quartz (SiO2) (P3221), B substitutional on Si complexed with the H interstitial, charge 0, C1 symmetry, local vibrational mode: the 3rd highest of 7
functional: DFT-r2SCAN
remark: its lab check passed, but had no case like this
change in harmonic wavenumber when the defect's boron-11 atom is replaced by boron-10: 33.8 cm^-1

monoclinic ZrO2 (P21/c), C interstitial, charge +4, C1 symmetry, local vibrational mode: the 2nd highest of 4
functional: DFT-r2SCAN
remark: its lab check passed, but had no case like this; the structure may be metastable in r2SCAN
harmonic isotope shift ν(¹³C) − ν(¹²C) for substitution of the defect C atom: -39.8 cm^-1
harmonic isotopic shift on replacing ¹⁶O with ¹⁸O at a site 1.29 Å from the defect's C: -12.4 cm^-1

diamond cubic Si, substitutional Sn dopant complexed with the H interstitial, charge +1, Cs symmetry, local vibrational mode: the 2nd highest of 2, a bend or wag of H across its bonds to Si and Sn
functional: DFT-r2SCAN
remark: less sure, as it changed much in a smaller cell
change in harmonic wavenumber when one silicon-28 atom 1.52 Å from the defect's hydrogen is replaced by silicon-30: -2.5 cm^-1

sapphire (Al2O3), C substitutional on Al complexed with an O interstitial, charge +1, C1 symmetry, local vibrational mode: the 4th highest of 4
functional: DFT-r2SCAN
remark: its lab check passed, but had no case like this
harmonic isotope shift ν(¹³C) − ν(¹²C) for substitution of the defect C atom: -2.8 cm^-1
isotopic shift in harmonic frequency when the defect's ¹⁶O is replaced by ¹⁸O: -11.2 cm^-1

wurtzite GaN (P63mc), O substitutional on N complexed with the H interstitial, charge 0, Cs symmetry, local vibrational mode: the highest of 4
functional: DFT-r2SCAN
harmonic frequency shift on replacing the defect's hydrogen with deuterium: -513.4 cm^-1
harmonic isotopic frequency ratio ω_H/ωD (D substituted for the H atom of the defect): 1.399

MgO (Fm-3m), B on Mg's site next to interstitial H, charge +2, Cs symmetry, local vibrational mode: the 4th highest of 7, a bend or wag of H across its bond to O
functional: DFT-r2SCAN
change in harmonic wavenumber when the defect's boron-11 atom is replaced by boron-10: 2.5 cm^-1

β-Si3N4, C substitutional on Si, charge +1, Cs symmetry, local vibrational mode: the highest of 2, mainly a stretch of N-C
functional: DFT-r2SCAN
harmonic isotope shift ν(¹³C) − ν(¹²C) for substitution of the defect C atom: -30.1 cm^-1
ν_harm(¹⁵N) − ν_harm(¹⁴N) for substitution of one N at a distance of 1.38 Å from the defect C: -9.1 cm^-1

m-HfO2, C substitutional on O complexed with a Sr substitutional on Hf, charge -2, at a 3-fold site of O, C1 symmetry, local vibrational mode: the only one, an asymmetric Hf-C-Hf stretch
functional: DFT-r2SCAN
remark: its lab check passed, but had no case like this
harmonic isotope shift ν(¹³C) − ν(¹²C) for substitution of the defect C atom: -29.7 cm^-1

InGaZnO4 (P2/m), N substitutional on O complexed with a N substitutional on O, Ga and Zn ordered in rows, charge +3, C1 symmetry, local vibrational mode: the only one found about its light atoms, mainly a stretch of N-N
functional: DFT-r2SCAN
remark: its lab check passed, but had no case like this; further local modes may be missing
harmonic isotopic shift on replacing both ¹⁴N atoms of the defect with ¹⁵N: -63.7 cm^-1

beta-Ga2O3, Sn substitutional on Ga complexed with the H interstitial, charge 0, at a 6-fold site of Ga, Cs symmetry, local vibrational mode: the highest of 3, an asymmetric Ga-H-Ga stretch
functional: DFT-r2SCAN
harmonic frequency shift on replacing the defect's hydrogen with deuterium: -473.0 cm^-1
harmonic isotopic frequency ratio ω_H/ωD (D substituted for the H atom of the defect): 1.392

4H-SiC, C interstitial complexed with the N interstitial, 4H polytype, charge -1, C1 symmetry, local vibrational mode: the 7th highest of 7, mostly of atoms other than the defect's N and C, in a phonon gap
functional: DFT-r2SCAN
remark: its lab check passed, but had no case like this
harmonic isotope shift ν(¹³C) − ν(¹²C) for substitution of the defect C atom: -1.3 cm^-1
isotope shift of the harmonic wavenumber (¹³C in place of ¹²C at a nearby C): -13.0 cm-1

2H-WS2 (P63/mmc), C substitutional on S complexed with the H interstitial, 2H polytype, at the measured lattice, charge -1, C3v symmetry, local vibrational mode: the highest of 4, mainly a stretch of C-H
functional: DFT-r2SCAN
harmonic frequency shift on replacing the defect's hydrogen with deuterium: -818.8 cm^-1
harmonic isotopic frequency ratio ω_H/ωD (D substituted for the H atom of the defect): 1.359
harmonic isotope shift ν(¹³C) − ν(¹²C) for substitution of the defect C atom: -9.5 cm^-1

molybdenite (MoS2) (P63/mmc), H interstitial complexed with the H interstitial, 2H polytype, at the measured lattice, charge 0, Ci symmetry, local vibrational mode: the 2nd highest of 4, mainly a rattling of the whole H2 molecule
functional: DFT-r2SCAN
deuterium isotope shift of the vibrational frequency in the harmonic approximation (both defect H atoms replaced by D): -185.3 cm^-1
harmonic H/D frequency ratio with both H atoms of the defect replaced by D: 1.357

bixbyite In2O3 (Ia-3), interstitial H next to interstitial O, charge +1, C1 symmetry, local vibrational mode: the 3rd highest of 4, a bend or wag of H across its bond to O
functional: DFT-r2SCAN
harmonic frequency shift on replacing the defect's hydrogen with deuterium: -274.9 cm^-1
harmonic isotopic frequency ratio ω_H/ωD (D substituted for the H atom of the defect): 1.371

w-AlN, Sc substitutional on Al complexed with the H interstitial, charge -1, Cs symmetry, local vibrational mode: the highest of 3, mainly a stretch of Sc-H
functional: DFT-r2SCAN
harmonic frequency shift on replacing the defect's hydrogen with deuterium: -503.2 cm^-1
harmonic isotopic frequency ratio ω_H/ωD (D substituted for the H atom of the defect): 1.398

ordered Hf0.5Zr0.5O2 (Pc), H interstitial complexed with an O interstitial, polar orthorhombic phase, Hf and Zr in alternate (001) planes, charge -1, at a 3-fold site of O, C1 symmetry, local vibrational mode: the 3rd highest of 3 found about its light atoms, a bend or wag of H across its bond to O
functional: DFT-r2SCAN
remark: further local modes may be missing
isotopic shift in harmonic frequency when the defect's ¹⁶O is replaced by ¹⁸O: -1.4 cm^-1

rhombohedral LaAlO3 (R-3c), N substitutional on O complexed with a vacant La site, charge +2, C1 symmetry, local vibrational mode: the 3rd highest of 3 found about its light atoms
functional: DFT-r2SCAN
remark: its lab check passed, but had no case like this; the structure may be metastable in r2SCAN; further local modes may be missing
harmonic ¹⁴N → ¹⁵N isotope shift for the defect N atom: -3.9 cm^-1